First-principles data

crystal	symmetry	system	method	remark	E_f [eV]
triclinic Ga4In4As3Sb5	P1	neutral Ga-site vacancy (site 2 of 4), pure-element reservoirs, 32-atom supercell	r2SCAN	doubtful	2.6
cubic InNi4Y	F-43m	neutral In-site vacancy, pure-element reservoirs, 24-atom supercell	r2SCAN	-	1.5
LaPd2O4	I41/a	neutral La-on-Pd antisite, 28-atom cell, from the pure elements	PBEsol	-	-5.7
Te2Se	-	neutral Se-on-Te antisite (3-fold site) in a sheet, Se-rich limit, 48-atom supercell	HSE06	-	0.1
Rb2KNiF6	Fm-3m	neutral K vacancy, 40-atom cell, from the pure elements	PBEsol	-	3.3
Zr2PbO2	I4/mmm	neutral Zr-on-Pb antisite, 25-atom cell, from the pure elements	HSE06	doubtful: it includes the strain energy of another functional's geometry	1.5
La5Co2Ge	Fmmm	neutral Ge-on-Co antisite, 32-atom cell, from the pure elements	HSE06	doubtful: it includes the strain energy of another functional's geometry	-3.2
RhCo2Ni	P4mm	neutral Rh vacancy, 32-atom cell, from the pure elements	r2SCAN	-	1.3
monoclinic VTa2TiSi8	C2	neutral Si-site vacancy (next to 4 Si, 2 Ta, 1 Ti and 1 V), pure-element reservoirs, 36-atom supercell	HSE06	doubtful: it includes the strain energy of another functional's geometry	0.1
triclinic ZnAu11Ba	P-1	neutral Au-site vacancy (next to 11 Au, 1 Ba and 1 Zn), pure-element reservoirs, 26-atom supercell	AM05	doubtful: it includes the strain energy of another functional's geometry	1.1
Ba3Sr2Sb3	P63/mcm	neutral Ba-on-Sr antisite, 32-atom cell, from the pure elements	r2SCAN	-	-0.1
orthorhombic SnAg2RaS4	I222	neutral Sn-site vacancy, pure-element reservoirs, 32-atom supercell	OFR2	doubtful: it includes the strain energy of another functional's geometry	5.3